DFT results

* near-interfacial V_O in an amorphous SiO2/InGaZnO4 bilayer, both layers amorphous, 6.4 Å into the amorphous InGaZnO4 from interface 1, total charge 0, reaction: the O vacancy + H2 → 2 H on its cations: r2SCAN+rVV10 (remark: one path at one site in one model; may include a change elsewhere in the stack; the reactants have a lower arrangement; not checked against measurements) IS energy referenced to the separated reactants, neutral site and gas-phase H2 1.23 eV
* yttrium nickel boride (YNi4B) (P6/mmm): r2SCAN + spin-orbit coupling (remark: not checked against measurements) electron-phonon coupling strength λ 0.230, transport electron-phonon coupling constant λtr along a 0.219, c-axis transport electron–phonon coupling constant 0.224, logarithmic mean phonon energy, ω_log 19.3 meV
* gas-phase dissociation Hacac → CH3CCHC(O)CH3 + OH, parent molecule: acetylacetone (enol): CCSD(T)//ωB97X-D3(BJ) (remark: not checked against measurements) bond cleavage energy at 0 K 5.08 eV
* amorphous In-Zn oxide (In:Zn = 1:1), In atom (bonded to 5 O; 2.26 Å from the defect) at an O vacancy (charge +2; the missing O was bonded to 4 In; nearest metals In at 2.1 Å, In at 2.3 Å, In at 2.6 Å, In at 2.7 Å and Zn at 3.0 Å): r2SCAN (remark: not checked against measurements; a learned potential made the glass; includes a lasting rearrangement of the glass; without the cell's charged background, about 0.2 eV higher per unit of positive charge; with the core hole its sign may differ) initial-state In 1s core-level shift (CLS) from the mean In binding energy in the defect-free film -0.02 eV, initial-state chemical shift of the In 1s XPS binding energy from the same atom's defect-free value -0.28 eV
* pristine TiN(100), reaction AlHMe2 → AlMe2* + H* (AlHMe2 = hydridodimethylaluminium), 10 Pa gas pressure, 1.16 nm² cell: transition-state theory on optB88-vdW//r2SCAN+rVV10 (remark: r2SCAN+rVV10 missed its lab check on sticking probabilities; with estimated vibrations) log10 of the forward rate constant from the adsorbed state (s⁻¹) at 250 °C -3.9
* zinc blende AlN with Ca on 8.33% of the cation sites and V on 4.17% of the cation sites, stress-free, one quasi-random Al42Ca4V2N48 cell: HSE06 on r2SCAN+rVV10 geometries (remark: not checked against measurements) highest occupied level relative to that of the wurtzite phase, aligned at the anions 0.49 eV, CBM relative to wurtzite CBM (aligned at the anions) -0.37 eV
* NO adsorbed on 4H-SiC(0001) with monolayer H termination of the top Si atoms, coverage 1.02 per nm², reacted: NOH (with H from the surface, on Si): RPBE-D3//r2SCAN+rVV10 (remark: not checked against measurements; other products may be lower) adsorption energy of the reacted state relative to the gas-phase molecule (negative if exothermic) -1.02 eV
* a free-standing (110) film of 2 cation layers cut from α-PbO2-type (Pbcn) TiO2, indexed on a 4.5 × 5.5 × 4.9 Å cell, bare: r2SCAN+rVV10 (remark: not checked against measurements) surface energy γ (mean of both faces) 1.23 J/m², magnitude of the vacuum-level step across the film 0.00 eV
* amorphous InGaZnO4 of low density (5.53 g/cm³), O atom (bonded to 1 In, 1 Ga and 2 Zn at 1.80 to 2.29 Å), defect-free, quenched sample 1: LAK on r2SCAN geometries (remark: such values missed their lab check; a learned potential made the glass; the sign means little, as η is near 1) nuclear quadrupole coupling constant C_Q of ¹⁷O 2.15 MHz
* ethylcyclopentadienyl (EtCp) adlayer on Ru(10-15), slab cell with a surface area of 1.35 nm²: rev-vdW-DF2 work function Φ at 0.7 nm⁻² 4.26 eV, mean Bader charge per adsorbate at 0.7 per nm² -0.34 e, work function Φ at 1.5 nm⁻² 3.87 eV, mean Bader charge per adsorbate at 1.5 per nm² -0.35 e, work function Φ at 2.2 nm⁻² 3.68 eV, mean Bader charge per adsorbate at 2.2 per nm² -0.37 e
* perovskite CaTiO3:Sn (2 Sn_Ti per 8 f.u.), one quasi-random atomic arrangement, lattice vectors frozen at their stress-free values, symmetry P21, pseudo-cubic axes a, b, c from shortest to longest, one domain at 0 K: LDA (remark: the same calculation in r2SCAN+rVV10 missed its lab check; functionals disagree over twofold along one direction; the cell is polar, so this may be a frozen ferroelectric's response; r2SCAN+rVV10 overestimates undoped CaTiO3's permittivity) mean static dielectric constant ε0 256, static relative permittivity along the a axis 403, static dielectric constant along b 194, static dielectric constant along c 171
* the reaction CH2OH* → CH2* + OH* on Mo(321): optB88-vdW//rev-vdW-DF2 (remark: not checked against measurements) reaction energy with each species adsorbed separately -1.76 eV
* B at the Σ11 (113) symmetric tilt boundary about [1-10] in fcc Ir, interstitially segregated, 2.72 solute atoms per square nanometre: PBEsol + spin-orbit coupling + Landauer transport (remark: the same calculation in r2SCAN missed its lab check on pure metals' clean boundaries; may not be converged) excess specific resistance relative to the clean boundary 0.006 fΩ m², RA 0.334 fΩ m², electron reflection coefficient R (mean) 39.3 %, Landauer conductance per unit area 1.177 ×10¹⁵ S/m²
* slab model of the antipolar orthorhombic Pbca Hf0.5Zr0.5O2 (010) surface (free-standing, 8 cation layers), indexed with a = 10.0 Å, b = 5.2 Å, c = 5.1 Å, alternating Hf/Zr layers, no adsorbates: one-shot HSE06 on r2SCAN+rVV10 orbitals and geometries (remark: not checked against measurements; the k-mesh can miss a band edge) bulk-based electron affinity of the surface with the higher vacuum level 4.20 eV, bulk-referenced electron affinity (lower-vacuum-level side) 3.23 eV
* aqueous cleavage of the Si-H bond of Si(SiH3)(PH2)(OH)-H (a cluster model of silicon with phosphorus) by water, associative mechanism, in pure water, 3 extra water molecules treated explicitly: LC-ωPBE-D3(BJ)/SMD//B3LYP-D4 (remark: this method missed its lab check; in ωB97M-V/SMD it lies below a neighboring minimum, so is no barrier from that side) G(TS1) − ΣG(isolated reactants) at 25 °C (Si–O bond formation and 2 H transfers) 79.8 kJ/mol
* zincblende gallium(III) phosphide (F-43m), tungsten interstitial: r2SCAN with HSE06 band edges (remark: a lower state may be missing) ZPL energy for electron capture by the +1 charge state 1.22 eV, Franck–Condon shift for electron capture at charge +1 0.17 eV, mean energy of the phonons coupled to electron capture by a center of charge +1 30 meV, lower bound on the HR factor for electron capture at charge +1 5.6, classical NMP barrier (e⁻ capture, initial charge state +1) 1.66 eV, emission FWHM at 300 K for electron capture in charge state +1 0.23 eV
* the reaction Mo(NH)F3* → Mo(NH)F2* + F* on Mo/N-terminated β-Mo2N(001): harmonic transition-state theory on RPBE//rev-vdW-DF2 log10(kf/s⁻¹) at 200 °C 4.7, log10(kf/s⁻¹) at 300 °C 6.3, log10(kf/s⁻¹) at 400 °C 7.4, log10 of the reverse rate constant in s⁻¹ at 300 °C, per site at unit coverages 6.9
* orthorhombic antipolar HfO2 (space group No. 61, Pbca) containing uncompensated oxygen vacancies on 3.12% of the O sublattice, Hf32O62 supercell, cell shape and volume relaxed to zero stress: LDA (remark: not checked against measurements) shortest pseudocubic lattice parameter 4.946 Å, second-longest pseudocubic lattice parameter 4.980 Å, pseudocubic long-axis length 5.179 Å
* perovskite-type SrTiO3 with 2 Ga on the Ti sublattice and 1 vacancy on the O sublattice per 4 formula units, lowest arrangement found, stress-free, space group Amm2: r2SCAN+rVV10 (remark: not checked against measurements) average length of the bonds to strontium 2.684 Å, shortest Sr bond length 2.530 Å, effective CN of Sr atoms 9.5, largest Sr displacement magnitude u_max from ideal positions 0.16 Å, average length of the bonds to gallium 1.937 Å, shortest Ga bond length 1.836 Å
* 3-atom Mo cluster on the bare m-HfO2(-111) surface, lowest-lying isomer found, unreacted with the support: rev-vdW-DF2 (remark: the same calculation in r2SCAN+rVV10 missed its lab check; a much lower form may have been missed; rests on an intact structure that is metastable against reacting with the surface; the flat form isn't level) island binding energy per atom with respect to well-separated adatoms (> 0 if bound) 2.52 eV, E_(N−1) + E1 − EN (adsorbed clusters and isolated adatom) 3.30 eV
* polar orthorhombic (Pca21) HfO2 with Sc on 6.25% of the cation sites and Ta on 6.25% of the cation sites, stress-free, one quasi-random Hf28Sc2Ta2O64 cell, single domain, axis 1 the long one and 3 along the polarization as counted from fluorite: r2SCAN (remark: not checked against measurements) d33 piezoelectric coefficient -1.5 pm/V, d31 piezoelectric coefficient -4.3 pm/V, d32 piezoelectric coefficient -1.7 pm/V, d15 piezoelectric coefficient -3.6 pm/V, d24 piezoelectric coefficient 6.7 pm/V, d33,f piezo coefficient of a clamped thin film (c-axis direction) -3.14 pm/V
* adsorbed SiHCl3 on Co(0001): rev-vdW-DF2 (remark: some starts fell apart, so it may be short-lived) r(Cl–Si) within the adsorbate 2.05 Å, r(Si–H) within the adsorbate 1.48 Å
* amorphous Ga-Zn oxide (Ga:Zn = 1:2), Ga atom (neighbours O at 1.81, 1.84 and 1.99 Å; nearest metal Zn at 2.68 Å; 1.67 Å from the defect) with the most spin in its sphere at an O vacancy holding one H (charge 0; as H on metal; the missing O was bonded to 3 Ga; nearest metals Ga at 1.7 Å, Ga at 1.9 Å, Ga at 2.1 Å, Zn at 2.6 Å and Zn at 3.4 Å): r2SCAN (remark: a learned potential made the glass; it may ionize in a larger cell; this form is never the stable one in HSE06) spin-up minus spin-down s-electron count in the atomic PAW sphere 0.109 electrons, atomic p spin population (PAW sphere) 0.104 electrons, d-orbital spin population in the atom's PAW sphere 0.008 electrons
* gas-phase dissociative ionization e⁻ + MnCp → Mn + Cp⁺ + 2 e⁻: CCSD(T)//ωB97X-D3(BJ) (remark: not checked against measurements) 0 K thermochemical threshold energy 10.93 eV
* metallic rhodium (Fm-3m), vacancy-trapped hydrogen: r2SCAN (remark: not checked against measurements) common logarithm of the vacancy content per matrix atom that puts half of the H in H–vacancy complexes at 100 °C -6.8, common logarithm of the vacancy content per matrix atom that puts half of the H in H–vacancy complexes at 400 °C -4.1, common logarithm of the vacancy content per matrix atom that puts half of the H in H–vacancy complexes at 800 °C -2.8
* gas-phase formation of TaHI4 and SiH3SiH2I from TaI5 and Si2H6 via ligand exchange: PW6B95-D3(BJ)//ωB97X-D3(BJ) (remark: not checked against measurements) enthalpy of reaction at 298 K 25.9 kJ/mol
* AlCl3 adsorbed on bare monoclinic ZrO2(001), coverage 0.93 per nm², intact: RPBE-D3//r2SCAN+rVV10 (remark: not checked against measurements; the surface is metastable, as it has a lower form; at best metastable, as a reacted form is lower in r2SCAN+rVV10) adsorption energy per half Al2Cl6 molecule consumed, free Al2Cl6 as reference -2.01 eV
* EtSH adsorbed on bare Ni(111), coverage 1.20 per nm², reacted: split into C2H5S (on Ni) and H (on Ni), 1 S-H bond opened: r2SCAN+rVV10 (remark: this method missed its lab check; other products may be lower) adsorption energy of the reacted state relative to the gas-phase molecule (negative if exothermic) -2.55 eV
* gaseous AgI, name: silver monoiodide: CCSD(T)//ωB97X-D3(BJ) (remark: includes a large, rough spin-orbit shift) vertical IP 8.66 eV
* SiH2I2* → SiHI2* + H* on the Si-terminated NbSi2(10-12) surface: harmonic transition-state theory on RPBE//rev-vdW-DF2 (remark: an adsorbate has partly split; it probably has a faster way to split; no saddle, as the path falls straight to the products; further bonds break past the saddle) log10(kf/s⁻¹) at 200 °C 11.5, log10(kf/s⁻¹) at 300 °C 11.8, log10(kf/s⁻¹) at 400 °C 12.0
* NH2/NH-terminated amorphous Si3N4 (4.3 NH2/nm², 4.3 NH/nm²), reaction N-H* + Ru(EtCp)(dmpd) → N-Ru(dmpd)* + EtCpH (Ru(EtCp)(dmpd) = (2,4-dimethylpentadienyl)(ethylcyclopentadienyl)ruthenium), 10 Pa gas pressure, 1.16 nm² cell: transition-state theory on r2SCAN+rVV10 (remark: this method missed its lab check on sticking probabilities; crowded by its periodic images; its edge-sharing tetrahedra may be unusually reactive; one patch of a glass that a learned potential made; the slab has a lower form; with estimated vibrations) log₁₀ of the net reaction rate per surface site (s⁻¹) at 150 °C, side reactions ignored -17.9, log₁₀ of the net reaction rate per surface site (s⁻¹) at 250 °C, side reactions ignored -14.4, log₁₀ of the net reaction rate per surface site (s⁻¹) at 350 °C, side reactions ignored -12.1, log₁₀ of the net reaction rate per surface site (s⁻¹) at 450 °C, side reactions ignored -10.5
* Ta(NtBu)(NEt2)3 adsorbed on bare W(110), molecular adsorbate, areal density 0.67 nm⁻²: rev-vdW-DF2 closest bonding distance of adsorbate Ta to surface W 2.95 Å